{"compound": "bond scission in adsorbed HN(CH₃)₂ yielding N(CH₃)₂* + H* on the Si/Ti-terminated (131) plane of the C54 polymorph of TiSi₂ (Miller indices for a < b < c)", "method": "optB88-vdW//rev-vdW-DF2", "remark": "the same calculation in rev-vdW-DF2 missed its lab check", "activation energy from the adsorbed reactant [eV]": 0.93, "Ea,app (from the gas-phase reactant) [eV]": -0.81}
{"compound": "amorphous In-Zn oxide (In:Zn = 1:2)", "system": "O atom (bonded to 4 Zn; 3.83 Å from the defect) at interstitial H (charge -1; as a hydroxyl; nearest metals Zn at 2.4 Å, In at 2.4 Å, In at 2.8 Å, Zn at 3.0 Å and In at 3.0 Å)", "method": "r2SCAN", "remark": "not checked against measurements; a learned potential made the glass; it may ionize in a larger cell; metals trap two of the electrons, and in HSE06 such forms are almost never as stable as charge +1; without the cell's charged background, about 0.2 eV higher per unit of positive charge; with the core hole its sign may differ", "initial-state contribution to the O 1s binding energy shift from the average over O atoms in the defect-free film [eV]": -0.54, "defect-induced initial-state shift in the O 1s binding energy of the same atom [eV]": 0.03}